DFT results

transition-state theory on r²SCAN+rVV10 gives the reaction HfCp(NMe2)3 → HfCp(NMe2)3* (between the inhibitors; HfCp(NMe2)3 = (cyclopentadienyl)tris(dimethylamido)hafnium) at a full inhibitor layer of 1,3-dimethylimidazol-2-ylidene (bound by IMe + H* → C5H9N2*; 0.8 per nm²) on amorphous HfO₂ with 6.7 OH/nm² (1.19 nm² supercell, gas pressure 10 Pa) (remark: not checked against measurements; from a constrained structure, not a true saddle; one patch of a glass that a learned potential made; the top may be a constrained point on the way into the layer; with estimated vibrations) a log₁₀ of the Arrhenius prefactor for the surface reaction starting from the adsorbed state, in s⁻¹, at 250 °C of 13.1 and a decadic logarithm of the rate coefficient in s⁻¹ for reaction out of the adsorbed state at 250 °C of 9.1.

transition-state theory on r²SCAN+rVV10 predicts that the reaction AlHMe2 → C2H6Al* + H* (by C-H scission, with the H going to the surface's N; AlHMe2 = hydridodimethylaluminium) on clean TiN(100) (1.16 nm² supercell, gas pressure 10 Pa) (remark: this method missed its lab check on sticking probabilities; with estimated vibrations) has a log₁₀ of the Arrhenius prefactor for the surface reaction starting from the adsorbed state, in s⁻¹, at 250 °C of 12.5 and a decadic logarithm of the rate coefficient in s⁻¹ for reaction out of the adsorbed state at 250 °C of -1.1.

transition-state theory on r²SCAN+rVV10 predicts that the reaction O-[C3H9Si]* + HfCl4 → O-HfCl3* + [C3H9Si]Cl at a full inhibitor layer of (dimethylamino)trimethylsilane (bound by SiMe3(NMe2) + H* → SiC3H9* + C2H7N; 2.8 per nm²), less one molecule per cell, on Cu₂O(100) with bridging OH at an areal density of 5.6/nm², standing in for copper's native oxide (1.43 nm² supercell, gas pressure 10 Pa) (remark: not checked against measurements; with estimated vibrations) has a log₁₀ of the Arrhenius prefactor for the surface reaction starting from the adsorbed state, in s⁻¹, at 250 °C of 13.1 and a decadic logarithm of the rate coefficient in s⁻¹ for reaction out of the adsorbed state at 250 °C of -6.8.

transition-state theory on r²SCAN+rVV10 predicts that the reaction O-[C3H9Si]* + Zr(NMe2)4 → O-Zr(NMe2)3* + [C3H9Si]NMe2 (Zr(NMe2)4 = tetrakis(dimethylamido)zirconium) at a full inhibitor layer of (dimethylamino)trimethylsilane (bound by SiMe3(NMe2) + H* → SiC3H9* + C2H7N; 2.8 per nm²) on amorphous SiO₂ with 4.1 OH/nm² (1.45 nm² supercell, gas pressure 10 Pa) (remark: not checked against measurements; one patch of a glass that a learned potential made; the slab has a lower form; with estimated vibrations) has a log₁₀ of the Arrhenius prefactor for the surface reaction starting from the adsorbed state, in s⁻¹, at 250 °C of 8.7 and a decadic logarithm of the rate coefficient in s⁻¹ for reaction out of the adsorbed state at 250 °C of -12.6.

transition-state theory on r²SCAN+rVV10 gives the reaction HfCp(NMe2)3 → C11H22HfN3* + H* (by C-H scission; HfCp(NMe2)3 = (cyclopentadienyl)tris(dimethylamido)hafnium) at a full inhibitor layer of pyrrole (bound by pyrrole → C4H4N* + ½ H2; 4.7 per nm²), less one molecule per cell, on bare W(110) (1.48 nm² cell, gas at 10 Pa) (remark: not checked against measurements; with estimated vibrations) a log₁₀ of the Arrhenius prefactor for the surface reaction starting from the adsorbed state, in s⁻¹, at 250 °C of 8.2 and a decadic logarithm of the rate coefficient in s⁻¹ for reaction out of the adsorbed state at 250 °C of 0.9.

transition-state theory on r²SCAN+rVV10 gives the reaction [C4H9S]* + GaMe3 → Me* + [C4H9S]GaMe2 (GaMe3 = trimethylgallium) at a full inhibitor layer of butanethiol (bound by BuSH → C4H9S* + ½ H2; 5.9 per nm²), less one molecule per cell, on clean (110) surface of molybdenum (1.54 nm² supercell, gas pressure 10 Pa) (remark: not checked against measurements; from a constrained structure, not a true saddle; the top may be a constrained point on the way into the layer; with estimated vibrations) a log₁₀ of the Arrhenius prefactor for the surface reaction starting from the adsorbed state, in s⁻¹, at 250 °C of 10.9 and a decadic logarithm of the rate coefficient in s⁻¹ for reaction out of the adsorbed state at 250 °C of -0.1.

transition-state theory on r²SCAN+rVV10 gives the reaction Ru(tmm)(CO)3 → C7H5O3Ru* + H* (by C-H scission; Ru(tmm)(CO)3 = tricarbonyl(trimethylenemethane)ruthenium) at a full inhibitor layer of ethanol (bound by EtOH → C2H5O* + ½ H2; 5.7 per nm²), less one molecule per cell, on bare Ru(0001) (1.57 nm² cell, gas at 10 Pa) (remark: not checked against measurements; the inhibitors move aside, over an unknown barrier; with estimated vibrations) a log₁₀ of the Arrhenius prefactor for the surface reaction starting from the adsorbed state, in s⁻¹, at 250 °C of 12.5 and a decadic logarithm of the rate coefficient in s⁻¹ for reaction out of the adsorbed state at 250 °C of 7.6.

transition-state theory on r²SCAN+rVV10 predicts that the reaction MoOCl4 → MoOCl3* + Cl* on a-WO₃ with 4.1 OH/nm² (W native oxide model) (1.46 nm² supercell, gas pressure 10 Pa) (remark: this method missed its lab check on sticking probabilities; one patch of a glass that a learned potential made; with estimated vibrations) has a log₁₀ of the Arrhenius prefactor for the surface reaction starting from the adsorbed state, in s⁻¹, at 250 °C of 11.9 and a decadic logarithm of the rate coefficient in s⁻¹ for reaction out of the adsorbed state at 250 °C of 5.6.

transition-state theory on r²SCAN+rVV10 gives the reaction O-[C3H9Si]* + Zr(NMe2)4 → O-Zr(NMe2)3* + [C3H9Si]NMe2 (Zr(NMe2)4 = tetrakis(dimethylamido)zirconium) at a full inhibitor layer of (dimethylamino)trimethylsilane (bound by SiMe3(NMe2) + H* → SiC3H9* + C2H7N; 3.0 per nm²) on hydroxylated monoclinic ZrO2(-111), with 4.5 bridging OH per nm² (1.33 nm² cell, gas at 10 Pa) (remark: not checked against measurements; a higher saddle may lie on the way; from a constrained structure, not a true saddle; with estimated vibrations) a log₁₀ of the Arrhenius prefactor for the surface reaction starting from the adsorbed state, in s⁻¹, at 250 °C of 6.8 and a decadic logarithm of the rate coefficient in s⁻¹ for reaction out of the adsorbed state at 250 °C of -27.4.

transition-state theory on r²SCAN+rVV10 gives the reaction Mo(NtBu)2(NMe2)2 → MoC12H30N4* (in which the surface's N-Si bond parts; Mo(NtBu)2(NMe2)2 = bis(tert-butylimido)bis(dimethylamido)molybdenum) on amorphous Si₃N₄ with 4.3×10¹⁴ cm⁻² NH₂ and 4.3×10¹⁴ cm⁻² NH (2.33 nm² supercell, gas pressure 10 Pa) (remark: this method missed its lab check on sticking probabilities; its edge-sharing tetrahedra may be unusually reactive; one patch of a glass that a learned potential made; the slab has a lower form; with estimated vibrations) a log₁₀ of the Arrhenius prefactor for the surface reaction starting from the adsorbed state, in s⁻¹, at 250 °C of 10.0 and a decadic logarithm of the rate coefficient in s⁻¹ for reaction out of the adsorbed state at 250 °C of -2.9.

transition-state theory on r²SCAN+rVV10 gives the reaction Si-H* + Hf(NMe2)4 → Si-NMe2* + HfH(NMe2)3 (Hf(NMe2)4 = tetrakis(dimethylamido)hafnium) on H-terminated 4H-SiC(0001) (one H per surface Si atom) (0.98 nm² supercell, gas pressure 10 Pa) (remark: this method missed its lab check on sticking probabilities; on the hexagonally stacked one of this polytype's two terraces; with estimated vibrations) a log₁₀ of the Arrhenius prefactor for the surface reaction starting from the adsorbed state, in s⁻¹, at 250 °C of 9.9 and a decadic logarithm of the rate coefficient in s⁻¹ for reaction out of the adsorbed state at 250 °C of -9.3.

transition-state theory on r²SCAN+rVV10 gives the reaction WF6 → WF5* + F* at a full inhibitor layer of aniline (bound by aniline + OH* → C6H6N* + H2O; 4.5 per nm²), less one molecule per cell, on amorphous Al₂O₃ with 7.2 OH/nm² (1.11 nm² supercell, gas pressure 10 Pa) (remark: not checked against measurements; an unconfirmed saddle; one patch of a glass that a learned potential made; the slab has a lower form; with estimated vibrations) a log₁₀ of the Arrhenius prefactor for the surface reaction starting from the adsorbed state, in s⁻¹, at 400 °C of 12.9 and a decadic logarithm of the rate coefficient in s⁻¹ for reaction out of the adsorbed state at 400 °C of -0.1.

transition-state theory on r²SCAN+rVV10 gives the reaction Ru(EtCp)2 → Ru(EtCp)* + EtCp* (Ru(EtCp)2 = bis(ethylcyclopentadienyl)ruthenium) at a full inhibitor layer of butylamine (bound by BuNH2 → C4H10N* + ½ H2; 6.1 per nm²) on clean (111) surface of copper (1.48 nm² supercell, gas pressure 10 Pa) (remark: not checked against measurements; a surface atom is drawn up, over an unknown barrier; from a constrained structure, not a true saddle; its electronic state is in doubt; with estimated vibrations) a log₁₀ of the Arrhenius prefactor for the surface reaction starting from the adsorbed state, in s⁻¹, at 250 °C of 13.9 and a decadic logarithm of the rate coefficient in s⁻¹ for reaction out of the adsorbed state at 250 °C of -29.6.

transition-state theory on r²SCAN+rVV10 gives the reaction C5H13O2Si* + H2O → C5H14O3Si + H* at a full inhibitor layer of trimethoxy(propyl)silane (bound by Si(nPr)(OMe)3 + H* → SiC5H13O2* + CH4O; 1.6 per nm²) on amorphous Ta2O5 with 4.7 OH per nm² (1.27 nm² cell, gas at 10 Pa) (remark: this method missed its lab check on layers' densities and losses; one patch of a glass that a learned potential made; other bonds change too; the slab has a lower form; with estimated vibrations) a log₁₀ of the Arrhenius prefactor for the surface reaction starting from the adsorbed state, in s⁻¹, at 250 °C of 11.8 and a decadic logarithm of the rate coefficient in s⁻¹ for reaction out of the adsorbed state at 250 °C of -10.5.

transition-state theory on r²SCAN+rVV10 predicts that the reaction SiH3(NSi2H6) → SiH3* + NSi2H6* (opening one of the surface's Si-Si bonds) on H-capped silicon (100)-(2×1) surface, one H on each atom of the dimers (1.18 nm² supercell, gas pressure 10 Pa) (remark: this method missed its lab check on sticking probabilities; with estimated vibrations) has a log₁₀ of the Arrhenius prefactor for the surface reaction starting from the adsorbed state, in s⁻¹, at 250 °C of 11.0 and a decadic logarithm of the rate coefficient in s⁻¹ for reaction out of the adsorbed state at 250 °C of -7.0.

transition-state theory on r²SCAN+rVV10 gives the reaction [C6H5N]H* + Hf(NMe2)4 → [C6H5N]Hf(NMe2)3* + HNMe2 (Hf(NMe2)4 = tetrakis(dimethylamido)hafnium) at a full inhibitor layer of aniline (bound by aniline + OH* → C6H6N* + H2O; 2.7 per nm²) on amorphous TiO₂ with 4.1 OH/nm² (1.46 nm² supercell, gas pressure 10 Pa) (remark: not checked against measurements; one patch of a glass that a learned potential made; with estimated vibrations) a log₁₀ of the Arrhenius prefactor for the surface reaction starting from the adsorbed state, in s⁻¹, at 250 °C of 13.1 and a decadic logarithm of the rate coefficient in s⁻¹ for reaction out of the adsorbed state at 250 °C of -4.3.